Task: estimate the r²SCAN+rVV10 result for C15H17N3O2 in P21.
Answer: formation energy from the elements -0.13 eV/atom

Task: estimate the r²SCAN+rVV10 result for LiInGaCl5 in C2/c.
Answer: formation energy from the elements -1.48 eV/atom

Q: What does r²SCAN+rVV10 give for C20H20Br2CuN4O4 in P-1?
A: The formation energy from the elements is -0.23 eV/atom.

Q: What does r2SCAN give for HfPd5As in P4/mmm?
A: The formation energy from the elements is -0.68 eV/atom.

Task: estimate the r²SCAN+rVV10 result for NaAgCdCl4 in Imma.
Answer: formation energy from the elements -1.40 eV/atom

Task: estimate the r²SCAN+rVV10 result for C26H29HgNO3 in P1.
Answer: formation energy from the elements -0.09 eV/atom

Task: estimate the r²SCAN+rVV10 result for Cs3K2CuSb2 in R-3m.
Answer: formation energy from the elements -0.53 eV/atom

Task: estimate the r2SCAN result for La5Ni5Cu2 in C2/m.
Answer: formation energy from the elements -0.20 eV/atom

Task: estimate the r2SCAN result for CrCoNi3 in P21/m.
Answer: formation energy from the elements 0.08 eV/atom

Task: estimate the r2SCAN result for Mg8RuGa2 in C2/m.
Answer: formation energy from the elements -0.08 eV/atom

Q: What does r2SCAN give for MnRhSb in F-43m?
A: The formation energy from the elements is -0.46 eV/atom.

Task: estimate the r2SCAN result for YMgPd4Ga2 in R-3m.
Answer: formation energy from the elements -0.76 eV/atom